DFT results

formula & space group & case & theory & remark & result \\
\hline
SiPh(OMe)3 adsorbed on α-cristobalite SiO2(101) with 2.4 OSiMe3 and 2.4 OH per nm² & - & 0.61 intact molecules per nm² & ωB97M-V//r2SCAN+rVV10 & not checked against measurements; one of several forms of this termination & adsorption energy (negative if bound) -0.96 eV \\
reaction of [Ni(C2H7NO)(H2O)4]²⁺ with C2H7NO in water to give [Ni(C2H7NO)2(H2O)2]²⁺ and 2 H2O & - & ligand, in any protonation state: ethanolamine & ωB97M-V/SMD//B3LYP-D4 with 12 explicit outer waters & this method missed its lab check; the method's mean absolute error on like measurements is 1.8 log units & log10 of the association constant at 25 °C 3.4; standard free energy of reaction (ΔG°_r, 25 °C) -19.3 kJ/mol \\
N2H4* on PhEt-covered Mo(110) (1.7 PhEt nm⁻²) & - & 1.75 nm² cell, PhEt: ethylbenzene & optB88-vdW//rev-vdW-DF2 & the same calculation in rev-vdW-DF2 missed its lab check on clean surfaces; the search may have missed a lower arrangement of the layer; the clean surface's cell may differ in width & change in adsorption energy relative to the clean surface (positive = weaker binding) 0.42 eV \\
gas-phase dissociative electron attachment e⁻ + Sn(dmamp) → Sn + dmamp⁻ & - & dmamp: 1-dimethylamino-2-methyl-2-propoxo & r2SCAN-D4//ωB97X-D3(BJ) & not checked against measurements; an atom's spin-orbit lowering may be too small & thermochemical reaction threshold ΔE(0 K) 1.82 eV \\
Ti(NH3)Cp adsorbed on N/Ti-terminated TiN(100) & - & - & rev-vdW-DF2 & - & Bader charge on the adsorbate (net) 0.43 e; ΔΦ upon adsorption (1 adsorbate per 1.07 nm²) -0.46 eV; wavenumber of the stiffest harmonic adsorbate mode 3380 cm-1 \\
amorphous InGaZnO4 cooled from the melt at 3 K/ps & - & Zn atom (bonded to 4 O at 1.99 to 2.14 Å), defect-free quenched configuration #2 & LAK on r2SCAN geometries & such values missed their lab check; a learned potential made the glass & ⁶⁷Zn quadrupole coupling constant (C_Q) -7.0 MHz \\
gaseous SiMe2(OMe) & - & name: methoxodimethylsilicon & binary-encounter-Bethe (BEB) theory on Hartree-Fock orbitals with an ωB97M-V threshold & not checked against measurements & maximum total electron-impact ionization cross section 13.3 Å²; electron energy E_max at peak ionization cross section 74 eV \\
silicon replacing hafnium paired with a vacancy of oxygen at the 180-degree domain wall on (010) in polar orthorhombic (Pca21) Hf0.5Zr0.5O2 & - & cations ordered in alternating (001) layers, Pbca-type wall reversing the tetragonal pattern but keeping polar-layer registry, q = 0 complex involving a 3-coordinate O site, at (0, 0, 0) and (0.25, -0.25, 0.25) in the paraelectric parent cell, one per 53 Å² of wall, switching path with O going through the cation plane & r2SCAN+rVV10 & not checked against measurements; the defect partly reverses its neighbours; a lower path may be missing; an upper bound & Ea for the wall step through the defect, easier direction 0.396 eV; barrier to the wall stepping through the defect in the less favorable direction 0.937 eV; highest overall energy barrier for domain-wall motion past the defect in the easier direction 1.668 eV; overall activation energy for the domain wall to cross the defect, harder direction 1.669 eV \\
nitrided SiO2 on the (0001) and (000-1) faces of 4H-SiC & - & C atom (bonded to 1 C at 1.69 Å and 3 Si at 1.91 to 1.96 Å; bonded to the added C; 6.3 Å into the 4H-SiC from the interface at the Si face (0001) of 4H-SiC) at C on Si's site (charge 0; 5.8 Å into the 4H-SiC from the interface at the Si face (0001) of 4H-SiC) in a stack & PBEsol ΔSCF on HSE06 geometries & atoms' shifts narrowly missed their lab check; one small model of the interface & defect-induced shift in the C 1s binding energy of the same atom 0.60 eV; initial-state component of the C 1s CLS vs. the same atom in the defect-free cell 0.74 eV; final-state component of the C 1s CLS vs. the same atom in the defect-free cell -0.14 eV \\
gas-phase dissociative electron attachment e⁻ + SiMe2F2 → SiMe2F + F⁻ & - & - & r2SCAN-D4//ωB97X-D3(BJ) & not checked against measurements & thermochemical reaction threshold ΔE(0 K) 3.57 eV \\
C in place of one Si atom 5.1 Å below the Si-terminated C49-TiSi2(021) surface & - & axes a < c < b & rev-vdW-DF2 & this method missed its lab check on pure metals; the real surface would probably be partly covered by its own adatoms & E_sub (C from CH4(g) − 2 H2(g), Si to Si(s)) 4.04 eV \\
bare Ge(100), with buckled dimers (p(2×2)) & - & O atom (bonded to H and C, and to Ge of the surface) of intact adsorbed MeOH, coverage 0.78 per nm² & PBEsol ΔSCF on r2SCAN+rVV10 geometries & not checked against measurements; less sure, as electrons probably drifted into a level that the hole pulls down & O 1s BE shift from O bonded to H and C in methanol vapor -0.30 eV \\
bare monoclinic ZrO2(-111) & - & reaction Zr* + NbF5(g) → [1 Nb in Zr's place, with 1 F adsorbed]* + ZrF4(g) at a top Zr atom (originally bonded to 6 O), 1.33 nm² cell & HSE06-D3(BJ)//r2SCAN+rVV10 & not checked against measurements & reaction energy of the conversion -0.66 eV \\
gaseous CoCl2⁻ & - & triplet, anion of: cobalt dichloride & ωB97X-D3(BJ) & - & Co Hirshfeld charge -0.10 e; Hirshfeld charge on each Cl atom -0.45 e; Hirshfeld atomic spin population of cobalt 1.92; Hirshfeld atomic spin population of each Cl 0.04 \\
reaction WH2Cp2* + H* → WHCp2* + H2* on W(110) & - & - & harmonic transition-state theory on RPBE//rev-vdW-DF2 & the barrier may be far too high, as the path may not begin at the reactant's lowest pose & log10 of the site-normalized forward rate constant in s⁻¹ at unit coverages, 200 °C -37.6; log10 of the site-normalized forward rate constant in s⁻¹ at unit coverages, 300 °C -28.3; log10 of the site-normalized forward rate constant in s⁻¹ at unit coverages, 400 °C -21.8; log10 kb (s⁻¹ per site, unit coverages) at 300 °C -22.8 \\
the gas-phase reaction Ir(C5Me5)(cod) → Ir(cod) + C5Me5 & - & cod: 1,5-cyclooctadiene & PBE0-D3(BJ) & - & closest Ir···C distance to the leaving ligand in the undissociated reactant 2.184 angstrom; longest Ir-C bond length to the leaving ligand in the reactant 2.261 angstrom; total Wiberg-Mayer bond order to the leaving ligand 1.21; total Bader charge of the departing ligand in the reactant complex -0.17 e; vertical electronic dissociation energy (unrelaxed fragments) 529 kJ/mol \\
polar orthorhombic HfO2 (space group 29) with cation-site Pb at 3.12% and compensating O vacancies on 1.56% of the O sublattice & - & zero external stress, single Hf31PbO63 SQS cell, lowest-lying free (unconstrained) switching path found, 32-f.u. cell & r2SCAN+rVV10 & - & transition-state cell volume normalised by the number of cation sites 33.04 Å³; calculated electronic band gap (at the transition state) 3.54 eV \\
a-Al2O3/a-In3GaZn2O8 interface with a nearby oxygen vacancy & - & distance to interface 1 = 2.3 Å, in a-In3GaZn2O8, nearest neighbors 2 × Ga, 1 × Zn & hybrid DFT (HSE06) & one site in one model; one charge is only metastable; the glass itself may hold the carrier; includes a wider rearrangement of the stack; not converged with the cell's size; a lower structure may be missing; this method missed its lab check; includes rebonding & ΔQ between the relaxed geometries of charge states +2 and 0 31.2 amu^½ Å \\
monoclinic HfO2 & - & defect pair of an aluminum substitutional on hafnium and an interstitial fluorine atom, charge -1, spin 1/2, about C1 symmetry, nucleus: O with 3 Hf at 2.06 to 2.13 Å, 2.49 Å from the atom with the most spin & hybrid DFT (HSE06) & this charge is never the stable one & isotropic ¹⁷O hyperfine constant A_iso -6.55 MHz; electron–nuclear dipolar coupling constant T for ¹⁷O (A∥ = A_iso + 2T) -6.03 MHz; site spin magnetisation (Voronoi-cell integration) 0.032 electrons; spin-up minus spin-down s occupation in the atom's PAW sphere 0.001 electrons; p-projected spin magnetization within the atom's PAW sphere 0.029 electrons \\
electron-induced fragmentation of a free Fe(OAc)2 molecule into Fe(OAc) + OAc⁺ + 2e⁻ with the ion in a rearranged structure & - & - & ωB97M-V//ωB97X-D3(BJ) & not checked against measurements; a ground state's spin is unsure & thermochemical reaction threshold ΔE(0 K) 12.68 eV \\
Si2N2O & Cmc21 & vacancy of Si, charge -1, spin 1/2, about C1 symmetry & hybrid DFT (HSE06) & this charge is never the stable one & total nitrogen spin population 0.89 electrons; total oxygen spin population 0.09 electrons; total silicon spin population 0.01 electrons \\
NO on a free-standing MoS2 monolayer & - & 0.72 intact molecules per nm² & ωB97M-V//r2SCAN+rVV10 & not checked against measurements & adsorption energy (negative if bound) -0.12 eV \\
disordered RuO2 on Ru(0001) with an OH density of 3.8 nm⁻² (ruthenium native-oxide model) & - & reaction OH* + AcOH → OAc* + H2O (AcOH = acetic acid), 1.57 nm² surface unit cell, gas-phase pressure of 10 Pa & transition-state theory on optB88-vdW//r2SCAN+rVV10 & r2SCAN+rVV10 missed its lab check on sticking probabilities; an upper limit; its electronic state is in doubt; no saddle was found; one patch of a glass that a learned potential made; the path is probably at a poor site & log10 of the net rate per site in s⁻¹ at 150 °C, for this reaction in the absence of competing ones 4.3; log10 of the net rate per site in s⁻¹ at 250 °C, for this reaction in the absence of competing ones 4.5; log10 of the net rate per site in s⁻¹ at 350 °C, for this reaction in the absence of competing ones 4.4; log10 of the net rate per site in s⁻¹ at 450 °C, for this reaction in the absence of competing ones 4.3 \\
trivalent silicon defect bonded to three oxygen atoms near the SiO2/Si(001) interface in model 4 & - & depth in a-SiO2 = 3.8 Å, relative to interface 1 & hybrid DFT (HSE06) & one site in one model; one charge is only metastable; this method missed its lab check & thermodynamic transition level ε(0/-1) relative to the valence band maximum of amorphous SiO2 5.58 eV; separation between the amorphous SiO2 conduction-band edge and the 0/-1 trap level, EC − Et 1.90 eV \\